Zn$_2$Rh$_2$Mg (space group P4/mbm), (100)-oriented surface, 3.4 Å slab; DFT (LDA); electron work function 4.58 eV
Y$_6$SbTe$_3$S$_2$ (space group C2/m), (010)-oriented surface, 18.5 Å slab; r²SCAN+rVV10; electron work function 2.87 eV
Pb$_5$Se$_2$Te$_3$ (space group I4/mmm), (100)-oriented surface, 6.7 Å slab; DFT-PBEsol; electron work function 4.30 eV
Zr$_3$HfS$_6$ (space group C2/m), (010)-oriented surface, 21.3 Å slab; hybrid DFT (HSE06); electron work function 3.94 eV
WCoP$_2$ (space group P6$_3$/mmc), (11-20)-oriented surface, 8.2 Å slab; DFT-PBEsol; electron work function 4.94 eV
Zr$_5$C$_4$N (space group Immm), (001)-oriented surface, 16.4 Å slab; DFT-PBEsol; electron work function 3.28 eV
Mo$_2$AsS$_2$ (space group P2$_1$/m), (010)-oriented surface, 9.5 Å slab; r²SCAN+SOC; electron work function 4.53 eV
Cu$_3$Pd$_3$Cr (space group P6$_3$/m), (0001)-oriented surface, 6.6 Å slab; DFT-PBEsol (remark: not the ground state); electron work function 5.03 eV
Ti4NbGe3 (space group I4/mcm), (101) surface, 9.0 Å film; hybrid DFT (HSE06); electron work function 3.80 eV
CuZr$_2$Si$_4$ (space group Cmcm), (001)-oriented surface, 9.2 Å slab; hybrid DFT (HSE06); electron work function 4.41 eV
Y3PtZn3Si2, (10-10) film, about 12 Å thick (on the ordered crystal's own axes); HSE12; electron work function 2.98 eV
Nb5Ru6Pt (space group Immm), (001) surface, 19.0 Å film; r²SCAN+SOC; electron work function 4.57 eV